Computed values

[r2SCAN+rVV10] Si(100)-(2×1) with two Cl atoms per dimer, one at each end, surface Si atom (bonded to Cl and 2 Si, and to C of the adsorbate; 1.8 Å below the adsorbate-free surface's top heavy atom; one of 2 alike) beside reacted C2H4 (inserted into a surface Si-Si bond), coverage 0.85 per nm² (remark: other products may be lower): length of the Si–Cl bond = 2.06 Å, min. Si-Si bond distance = 2.33 Å, upper end of the Si–Si bond-length range = 2.37 Å, bond length between surface Si and adsorbate C = 1.87 Å